Q: What does PBE0-D3(BJ) give for gaseous CFCl3?
A: The coordination bond length C-F, central atom to ligand is 1.334 Å, the coordination bond length C-Cl, central atom to ligand is 1.760 Å, the q_IAO of the central C is 0.30 e and the q_Bader(C), central atom is 1.03 e.

Q: What does r2SCAN-D4//ωB97X-D3(BJ) give for SnCl3⁻ formation through loss of neutral NSi2H6 in DEA to gaseous SnCl3(NSi2H6) (remark: not checked against measurements)?
A: The thermochemical threshold E_th(0 K) is -0.99 eV.

Q: What does r2SCAN+rVV10 give for an inhibitor layer of iodoethane (bound by EtI + H* → C2H5* + HI) on a-Si3N4 slab terminated by NH2 (4.3 nm⁻²) and NH (4.3 nm⁻²) (1.16 nm² supercell) (remark: this method missed its lab check on layers' densities and losses; one patch of a glass that a learned potential made; the full layer is unfavourable at 200 °C and 100 Pa; the slab has a lower form; this layer may not form)?
A: The differential reaction energy per molecule between coverages of 4.3 and 5.2 nm⁻² is 0.45 eV and the differential reaction energy per molecule between coverages of 5.2 and 6 nm⁻² is 0.78 eV.

Task: estimate the PBE0-D3(BJ)//ωB97X-D3(BJ) result for the homogeneous gas-phase silylation step Al(CH3)2Cl + SiHCl3 → Al(SiCl3)(CH3)Cl + CH4 (remark: not checked against measurements).
Answer: 298 K reaction enthalpy -12.7 kJ/mol

Q: What does PBE0-D3(BJ)//ωB97X-D3(BJ) give for the gas-phase insertion SiHCl3 + SiF2 → SiHF2SiCl3?
A: The 298 K reaction enthalpy is -131.0 kJ/mol.

Task: estimate the scalar-relativistic PBE0 result for an isolated system of two neutral selenium atoms (lowest state found, head-on (180° c.m. scattering), c.m. energies) (remark: not checked against measurements).
Answer: distance of closest approach r_0 at E = 1 eV 1.714 Å, distance of closest approach r_0 at E = 3 eV 1.657 Å, distance of closest approach r_0 at E = 10 eV 1.524 Å, distance of closest approach r_0 at E = 30 eV 1.332 Å, distance of closest approach r_0 at E = 100 eV 1.066 Å and distance of closest approach r_0 at E = 300 eV 0.823 Å

Task: estimate the RPBE result for Ge on Ta's site in theta-TaN (P-6m2) (remark: not checked against measurements).
Answer: trace of the relaxation volume tensor 1.5 Å^3, rate of change of formation energy with (001) in-plane biaxial tensile strain 22 meV/% and slope of defect formation energy vs. axial tensile strain, uniaxial stress in the [100] direction 8 meV/%

Q: What does DFT-r2SCAN give for the Σ77 (8-23)[11-2] symmetric tilt grain boundary in CsCl-type RhAl?
A: The radius of the largest empty sphere, measured to the nearest atom center is 2.25 Å.